When BaCaN$_{4}$ (barium calcium nitride) (space group C2, #5) is calculated with r2SCAN, the elastic constant C$_{44}$ is 41.4 GPa, the elastic constant C$_{55}$ is 38.0 GPa, the elastic constant C$_{66}$ is 23.5 GPa, the elastic constant C$_{15}$ is -22.5 GPa, the elastic constant C$_{25}$ is 6.6 GPa and the elastic constant C$_{35}$ is -4.1 GPa.
We ran r2SCAN on intermetallic La$_{4}$CoIn (space group C2/m, #12) and found that its V/N is 30 Å³/atom.
We ran r2SCAN+rVV10 on Rb$_{5}$AuAs$_{2}$ (rubidium gold arsenide) (space group P6$_{3}$/mmc, #194) and found that its energy above the convex hull is 0.0 meV per atom, its E$_{coh}$ per atom is 2.28 eV atom⁻¹, its calculated density is 4.29 g/cm^3 and its ΔE$_{f}$ with SOC is -0.518 eV atom⁻¹.
We ran r2SCAN on intermetallic Fe$_{2}$TiAl (space group P4/mmm, #123) and found that its interband imaginary permittivity ε″ at 3 eV is 17 and its interband imaginary permittivity ε″ at 5 eV is 8.7.
We ran r2SCAN on intermetallic Y$_{6}$Cu$_{2}$In (space group Immm, #71) and found that its mean Bader basin volume V$_{Bader}$ of Y is 22.6 Å³, its mean Bader basin volume V$_{Bader}$ of Cu is 29.3 Å³ and its mean Bader basin volume V$_{Bader}$ of In is 46.1 Å³.
When BiBa₄PBr₂ (space group P2/m, #10) is calculated with HSE06, the calculated band gap is 1.2 eV.
When intermetallic V$_{4}$FeRu (space group P4/mmm, #123) is calculated with r2SCAN, the iron site moment is 2.27 μB and the ruthenium site moment is -0.22 μB.
When WMnO₃F₂ (space group Cmcm, #63) is calculated with r2SCAN+U, the EFG V$_{zz}$ (Mn) is -7.58 ×10²¹ V/m², the electric field gradient asymmetry η at the manganese nucleus is 0.76, the magnitude of the Mn quadrupole coupling constant is 60.5 MHz, the max. NQR freq. (Mn) is 16.7 MHz, the EFG V$_{zz}$ (W) is 15.7 ×10²¹ V/m² and the electric field gradient asymmetry η at the tungsten nucleus is 0.78.
When intermetallic Hf$_{5}$Co$_{2}$Ir (space group I4/mcm, #140) is calculated with r2SCAN, the interband imaginary permittivity ε″ at 0.5 eV is 80, the interband imaginary permittivity ε″ at 0.75 eV is 50, the interband imaginary permittivity ε″ at 1 eV is 43, the interband imaginary permittivity ε″ at 1.25 eV is 37, the interband imaginary permittivity ε″ at 1.5 eV is 31 and the interband imaginary permittivity ε″ at 2 eV is 22.
We ran r2SCAN on Cs2U3O8(TeO3)2 (space group P-1) and found that its mean Bader basin volume V$_{Bader}$ of Cs is 37.1 Å³, its mean Bader basin volume V$_{Bader}$ of U is 14.5 Å³, its mean Bader basin volume V$_{Bader}$ of Te is 23.0 Å³ and its mean Bader basin volume V$_{Bader}$ of O is 16.8 Å³.
We ran r2SCAN on intermetallic Mg$_{5}$Pd$_{2}$Pt (space group Pbam, #55) and found that its ρλ along the worst axis is 15.8 ×10⁻¹⁶ Ω m².
We ran r2SCAN+rVV10 on C$_{4}$H$_{16}$Cl$_{4}$CuN$_{6}$ (space group C2/c, #15) and found that its nearest-neighbour N–H distance is 1.01 Å, its nearest-neighbour C–H distance is 1.09 Å, its nearest-neighbour C–N distance is 1.33 Å and its nearest-neighbour Cu–Cl distance is 2.25 Å.